When the complexation reaction [Sn(OH)$_4$(H$_2$O)$_2$] + C$_2$H$_4$O$_2$ ⇌ [Sn(C$_2$H$_3$O$_2$)(OH)$_3$(H$_2$O)$_2$] + H$_2$O in aqueous medium (ligand, in any protonation state: acetate) is calculated with ωB97M-V/SMD//B3LYP-D4 with 12 explicit outer waters (remark: not checked against measurements, and ωB97M-V/SMD's mean absolute error on binding constants is 1.8 log units), the base-10 logarithm of the equilibrium constant at 25 °C is 4.0 and the standard Gibbs energy of reaction (Δ$_r$G°) at 25 °C is -22.8 kJ mol⁻¹.